Zr$_5$Ir$_3$ (No. 193) by r²SCAN => theoretical E$_{gap}$ 0.00 eV